Simulation summary

Calculations on Ni5CuAl4 in P4/mmm with r²SCAN yield a computed energy band gap of 0.0 eV. With HSE, we obtain for K2Ti2O5 in C2/m a computed energy band gap of 5.0 eV. Calculations on ordered ZrBr1.5Cl0.5 in Pmn2_1 with r2SCAN+rVV10 yield a computed energy band gap of 0.6 eV. With HSE, we obtain for BeSc6Br10 in P-1 a computed energy band gap of 0.5 eV. Calculations on Sr2Pd4Zn5 in Fmmm with r²SCAN yield a computed energy band gap of 0.0 eV. With r²SCAN, we obtain for CuTe in C2/m a computed energy band gap of 0.0 eV. With r2SCAN+rVV10, we obtain for C15H8F2O in Pmn2_1 a computed energy band gap of 2.7 eV. With r²SCAN, we obtain for SrY3Ag4 in P4/mmm a computed energy band gap of 0.0 eV.